Calculated properties

At the AMSET (on r²SCAN's bands) level, In2AlTe3 [C2/m, monoclinic] (light: sun, lifetime: 1, gap: HSE06, bands: semilocal) shows an electron mobility μ_n in the solar cell of 162.6 cm²/(V s) and a hole drift mobility in the PV cell of 74.2 cm²/(V s). At the AMSET (on r²SCAN's bands) level, LiBa3Sc2GaAs2O5 [I-4m2] (light: sun, lifetime: 1, gap: HSE06, bands: semilocal) shows an electron mobility μ_n in the solar cell of 45.0 cm²/(V s) and a hole drift mobility in the PV cell of 18.2 cm²/(V s). According to AMSET (on r²SCAN's bands), Zn3TeSe2 [I-4m2, tetragonal] (light: lamp, lifetime: 1, gap: HSE06, bands: semilocal) has an electron mobility μ_n in the solar cell of 531.3 cm²/(V s) and a hole drift mobility in the PV cell of 85.2 cm²/(V s). At the AMSET (on r²SCAN's bands) level, ZnGa2SnN4 [Pna21] shows an electron mobility μ_n in the solar cell of 1969.9 cm²/(V s) and a hole drift mobility in the PV cell of 58.1 cm²/(V s). According to AMSET (on r²SCAN's bands), Bi2Mg10Te7 [P21, monoclinic] (light: 520, lifetime: 1, gap: HSE06, bands: semilocal) has an electron mobility μ_n in the solar cell of 25.6 cm²/(V s) and a hole drift mobility in the PV cell of 4.1 cm²/(V s). According to AMSET (on r²SCAN's bands), monoclinic GeAs [C2/m] has an electron mobility μ_n in the solar cell of 2524.5 cm²/(V s) and a hole drift mobility in the PV cell of 490.3 cm²/(V s). According to AMSET (on r²SCAN's bands), YZnAsO [P4/nmm, tetragonal] (light: lamp, lifetime: 1, gap: HSE06, bands: semilocal) has an electron mobility μ_n in the solar cell of 15.3 cm²/(V s) and a hole drift mobility in the PV cell of 33.1 cm²/(V s). According to AMSET (on r²SCAN's bands), Ga9As8N [P1, triclinic] has an electron mobility μ_n in the solar cell of 8738.6 cm²/(V s) and a hole drift mobility in the PV cell of 358.7 cm²/(V s). According to AMSET (on r²SCAN's bands), Ca2MgZnAs2Cl2 [P3m1, trigonal] (light: 450, lifetime: 1, gap: HSE06, bands: semilocal) has an electron mobility μ_n in the solar cell of 127.4 cm²/(V s) and a hole drift mobility in the PV cell of 32.6 cm²/(V s). According to AMSET (on r²SCAN's bands), Sr4Sb2Te [I-42d, tetragonal] (light: 638, lifetime: 1, gap: HSE06, bands: semilocal) has an electron mobility μ_n in the solar cell of 8.4 cm²/(V s) and a hole drift mobility in the PV cell of 44.8 cm²/(V s). At the AMSET (on r²SCAN's bands) level, KCuS [Cmcm, orthorhombic] (light: 450, lifetime: 1, gap: HSE06, bands: semilocal) shows an electron mobility μ_n in the solar cell of 25.4 cm²/(V s) and a hole drift mobility in the PV cell of 9.5 cm²/(V s). At the AMSET (on r²SCAN's bands) level, CdZn4Te5 [R3m, rhombohedral] (light: 520, lifetime: 1, gap: HSE06, bands: semilocal) shows an electron mobility μ_n in the solar cell of 695.8 cm²/(V s) and a hole drift mobility in the PV cell of 96.6 cm²/(V s). According to AMSET (on r²SCAN's bands), In3GaAl4As8 [P-42m] (light: sun, lifetime: 1, gap: HSE06, bands: semilocal) has an electron mobility μ_n in the solar cell of 1883.4 cm²/(V s) and a hole drift mobility in the PV cell of 184.4 cm²/(V s). According to AMSET (on r²SCAN's bands), PbSn6GeS8 [R3, rhombohedral] (light: lamp, lifetime: 1, gap: HSE06, bands: semilocal) has an electron mobility μ_n in the solar cell of 32.9 cm²/(V s) and a hole drift mobility in the PV cell of 27.7 cm²/(V s). According to AMSET (on r²SCAN's bands), chalcopyrite LiInTe2 (light: 520, lifetime: 1, gap: G0W0, bands: semilocal) has an electron mobility μ_n in the solar cell of 118.1 cm²/(V s) and a hole drift mobility in the PV cell of 30.9 cm²/(V s). At the AMSET (on r²SCAN's bands) level, InGa3N4 [Cm, monoclinic] shows an electron mobility μ_n in the solar cell of 1913.4 cm²/(V s) and a hole drift mobility in the PV cell of 84.2 cm²/(V s). At the AMSET (on r²SCAN's bands) level, CdZn3Si4As8 [P-4, tetragonal] (light: 638, lifetime: 1, gap: HSE06, bands: semilocal) shows an electron mobility μ_n in the solar cell of 829.2 cm²/(V s) and a hole drift mobility in the PV cell of 411.5 cm²/(V s). According to AMSET (on r²SCAN's bands), half-Heusler TiRhSb has an electron mobility μ_n in the solar cell of 106.3 cm²/(V s) and a hole drift mobility in the PV cell of 56.3 cm²/(V s).